First-principles data

We ran r2SCAN on NbW3 (Fm-3m) and found that its atomic volume is 16.3 Å³ per atom.
When F substituting for Cl in a sheet of OsO2Cl2 (1 in 8) is calculated with LDA (remark: doubtful), the electron work function is 6.89 eV.
We ran HSE06 on Te-site As (site 2 of 4) in Hg2ZnSTe2 (Cm, No. 8) (x_As = 25%) and found that its calculated electronic gap between occupied and empty levels is 0.000 eV.
We ran WC on a 2D slab of Sn5GeS6 (remark: doubtful) and found that its ionization potential (IP) is 4.49 eV.
When Fe2Ni5 (C2/m, No. 12) is calculated with PBEsol, the magnetic moment per atom is 1.16 μB/atom.
When Hf6ZnSn2(10-10) (P-62m, No. 189) (film 13.2 angstroms in thickness) is calculated with r2SCAN, the density of states within about 0.2 eV of the Fermi energy is 0.924 states/eV per atom.
When YFePdSi2(100) (I-4m2, No. 119) (film 5.9 angstroms in thickness) is calculated with HISS, the spin polarization near the Fermi level is 39.83 % and the max. atomic spin moment ms is 3.009 μ_B.
When Ba2Au2Sn(100) (Immm, No. 71) (film 4.8 angstroms in thickness) is calculated with HSEsol, the calculated minimum direct band gap is 0.466 eV.
We ran HSE03 on O-site S (6-fold site) in orthorhombic La2CoO4 (substituted fraction x = 1/16) and found that its max. atomic spin moment ms is 2.615 μ_B.
When monoclinic La2MnNiO6(010) (film 10.8 angstroms in thickness) is calculated with HSEsol, the ionization potential (IP) is 6.49 eV.
We ran HSE06 on the (110) surface of Rb2TeO2F4 (C2/m) (20.7 Å film) and found that its calculated electronic band gap is 5.21 eV.
We ran BEEF-vdW on Ni-site Pt (5-fold site) in ScNi2Ge3 (Fmmm, No. 69) (substituted fraction x = 1/8) and found that its density of states within about 0.4 eV of the Fermi energy is 0.519 states/eV per atom.
We ran SevenNet-l3i5 (machine-learned potential) on BaMgAg (P4/nmm, No. 129) and found that its frequency of the lowest Γ-point optical mode (negative values denote imaginary frequencies) is 49.28 cm^-1.
We ran HISS on CaPd2GeSi (P4/nmm, No. 129) and found that its density of states within about 0.4 eV of the Fermi energy is 0.353 states/eV per atom.
We ran PBEsol on CaTl2Br4 (C2/m) and found that its electron effective mass is 0.51 m_0.
When the (11-20) surface of CoPdNi2 (P3m1) (6.4 Å film) is calculated with r2SCAN, the magnetic moment per atom is 0.96 μB/atom.